r2SCAN predicts that the (100) surface of Sc4TeS2 (Cmcm) (ending in Sc4TeS2 over Sc4TeS2) has a surface energy of 1.19 J m⁻².